Calculated properties

[DFT-r2SCAN] S-on-Mo substitution at the tetragonal-MoSi₂(110)/TiN(001) coincidence interface, one solute atom per 1.06 nm², matched at 6:12 surface cells, rotated by 1.7°, TiN strained by 2.7% and -3.8% (remark: not checked against measurements; an idealized interface, with no sites tried inside the TiN; the solute relaxes over 1 Å off that site): segregation energy from a substitutional site in bulk MoSi2 (negative if bound) (most stable site) = -4.12 eV
[DFT-r2SCAN] titanium substituting for molybdenum at the (211) twin boundary in C11b MoSi₂, one solute atom per 0.85 nm² (remark: not checked against measurements): segregation energy from a substitutional site in bulk MoSi2 (negative if bound) (most stable site) = -0.59 eV